1. the reaction MoCp(CO)3* → Mo(CO)3* + (Cp)* on Mo(110): optB88-vdW//rev-vdW-DF2 (remark: the same calculation in rev-vdW-DF2 missed its lab check; DFT didn't follow the whole path) activation barrier from the adsorbed reactant 2.57 eV
2. CCHCHCCHC* dissociation into CHCCHCHC* and C* on Rh(111) with 4.0 preadsorbed N atoms per nm², slab cell with a surface area of 1.01 nm²: r2SCAN+rVV10//rev-vdW-DF2 (remark: the same calculation in rev-vdW-DF2 missed its lab check on clean surfaces' barriers; the layer rearranges into a higher form than its reference, and a lower one may exist; the slab's lower magnetic state isn't used) activation barrier from the adsorbed reactant 1.63 eV, reverse activation barrier from the separately adsorbed products 1.28 eV, energy of the transition state less that on the clean surface, both relative to the gas 1.13 eV
3. the reaction H2* → 2 H* on Ru(0001) precovered with 1.9 acac per nm², 1.59 nm² cell, acac: acetylacetonate: r2SCAN+rVV10//rev-vdW-DF2 (remark: the same calculation in rev-vdW-DF2 missed its lab check on clean surfaces' barriers; an adsorbed state may be short-lived) activation barrier from the adsorbed reactant 0.19 eV
4. N(CH3)3 transfer from adsorbed Al(N(CH3)3) to the Al-terminated Al3Ta(110) surface leaving an adsorbed Al atom: rev-vdW-DF2 (remark: this method missed its lab check) activation barrier from the adsorbed reactant 0.22 eV
5. SiCl3CH3* dissociation into CH3* and SiCl3* on Ir(111): RPBE//rev-vdW-DF2 (remark: only an estimate, as no saddle converged; the reactant is unbound in this method, so this means little) activation barrier from the adsorbed reactant 1.11 eV
6. the reaction SiBr(CH3)3* → Si(CH3)3* + Br* on W(110): r2SCAN+rVV10//rev-vdW-DF2 (remark: the same calculation in rev-vdW-DF2 missed its lab check) activation barrier from the adsorbed reactant 0.27 eV, energy of the transition state relative to the gas-phase reactant -0.63 eV
7. dissociation of Al(acac)I* into Al(acac)* and I* on Al/Ir-terminated IrAl(110), acac: acetylacetonate: optB88-vdW//rev-vdW-DF2 (remark: the same calculation in rev-vdW-DF2 missed its lab check; DFT didn't follow the whole path) activation barrier from the adsorbed reactant 0.15 eV
8. SiI2N(CH3)2* → SiIN(CH3)2* + I* on the Si-terminated tetragonal MoSi2(112) surface: optB88-vdW//rev-vdW-DF2 (remark: the same calculation in rev-vdW-DF2 missed its lab check; the saddle has no imaginary mode on a rigid slab) activation barrier from the adsorbed reactant 0.03 eV